First-principles data

formula & space group & theory & remark & result \\
\hline
film of Hf(0001) on La$_{2}$O$_{3}$(0001) (A-type sesquioxide structure) & - & r²SCAN+rVV10 & - & interface spacing 1.23 Å \\
Cr$_{3}$C(010) on a Ge(111) substrate & - & r²SCAN+rVV10 & - & shortest interatomic distance across the interface 2.40 Å; interfacial dipole shift -0.0225 eV \\
Cd0.25Mg0.75S0.8125Se0.1875/In0.1875Al0.8125P on GaAs0.8125P0.1875(110) & - & HSE06 + spin-orbit coupling & this method failed a lab check: barrier for electrons & conduction-band offset (In$_{0.1875}$Al$_{0.8125}$P minus Cd$_{0.25}$Mg$_{0.75}$S$_{0.8125}$Se$_{0.1875}$) -0.0666 eV \\
TiRh$_{4}$Al & P4/mmm & DFT-r2SCAN & - & volume per atom 13.8 Å^3/atom \\